First-principles data

Crystal	Space group	Case	Method	Result
intermetallic Au2AgCu	Fm-3m, No. 225	-	GGA-PBEsol	formation energy from the elements 0.01 eV atom⁻¹
GeLi2O6Te	R3, No. 146	(11-20) in-plane biaxial strain of -0.5%	GGA-PBE	conduction-band effective mass 0.55 m_0
magnesium zinc oxide MgZn2O3	Cmc21, No. 36	-1.6% strain applied along the [010] axis	GGA-PBE	volume per atom 12.3 Å³/atom
Hf5Nb3C8	P4/mmm	-	GGA-PBEsol	unit-cell parameter a 3.214 angstrom; cell length c 18.18 angstrom; density 11.21 g cm⁻³; nearest-neighbor distance averaged over all atoms 2.245 angstrom; smallest first-neighbour distance of niobium 2.208 angstrom; maximum distance from Nb to its first-shell neighbors 2.273 angstrom